DFT results

HSE06 run on o-hafnium oxide (Pca21, No. 29), complex of a hydrogen interstitial and strontium on the hafnium site (remark: the host may rearrange around Sr_Hf–H_i(+1)) finished: metastable (+/0) donor level above the valence band = 1.10 eV, metastable (+/0) donor level below the conduction band = 4.98 eV
r²SCAN run on monoclinic zirconia, complex of scandium on the zirconium site and gallium on the zirconium site (remark: the host may rearrange around Ga_Zr–Sc_Zr(0)) finished: metastable (0/−) acceptor level above the valence band = 1.01 eV
PBE0 run on aluminum nitride (AlN), complex of carbon on the nitrogen site and beryllium on the aluminum site finished: metastable (3+/2+) triple donor level above the valence band = 1.43 eV